{"compound": "TlBa2YS5", "space_group": "Cmc21", "method": "r2SCAN+rVV10", "average Bader volume of Tl [Å^3]": 22.4, "average Bader volume of Ba [Å^3]": 25.9, "average Bader volume of Y [Å^3]": 14.8, "average Bader volume of S [Å^3]": 30.1}
{"compound": "brannerite-type CdV2O6", "space_group": "C2/m", "method": "r²SCAN", "effective mass of electrons along the crystallographic b axis [m₀]": 1.5, "effective mass of electrons at an angle of 12° to the normal of the (100) plane [m₀]": 2.8, "electron effective mass at 12° from the c axis [m₀]": 7.5}
{"compound": "CsCrTiF6", "space_group": "C2", "method": "r2SCAN+U", "NN Ti–F separation [angstrom]": 1.90, "NN Cr–F separation [angstrom]": 1.99, "NN Cs–F separation [angstrom]": 3.00}
{"compound": "Au11Bi3", "space_group": "Immm", "method": "r²SCAN", "unscreened Drude plasma energy [eV]": 4.19, "minimum unscreened ħω_p over polarizations [eV]": 3.68, "lowest plasmon excitation energy [eV]": 10.37, "Q_LSP (−ε′/ε″) at 633 nm": 0.59, "solar absorptance of an opaque sample [%]": 30, "daylight transmittance of a 10 nm film [%]": 19}
{"compound": "Sr5Sn2As6", "space_group": "Pbam", "method": "r2SCAN+rVV10", "Bader partial charge averaged over Sr sites [e]": 1.43, "Bader partial charge averaged over Sn sites [e]": 0.60, "Bader partial charge averaged over As sites [e]": -1.39}
{"compound": "Zr4NiSn", "space_group": "P4/mcc", "system": "119Sn Mössbauer spectrum", "method": "r²SCAN", "chemical isomer shift of tin relative to SnO2 or CaSnO3 [mm/s]": 1.74, "Sn quadrupole splitting [mm/s]": -1.50, "main component Vzz of the EFG tensor at Sn [×10²¹ V/m²]": 18.1, "EFG asymmetry parameter η at the Sn site": 0.00}
{"compound": "NaNbO2", "space_group": "P63/mmc", "method": "r²SCAN", "electron effective mass mn* (density of states) [m₀]": 4.5, "effective DOS Nc (T = 300 K) [per cm³]": 2.4e+20, "E_CB2 − E_CB1 [eV]": 0.04, "effective hole mass [m₀]": 0.73, "m*_DOS,h [m₀]": 0.76, "effective density of states in the valence band at room temperature [per cm³]": 1.7e+19}
{"compound": "Y2MgZn3Ga4", "space_group": "P-4m2", "method": "r²SCAN", "R(450 nm) [%]": 55, "R(550 nm) [%]": 59, "R(633 nm) [%]": 61, "R(650 nm) [%]": 61}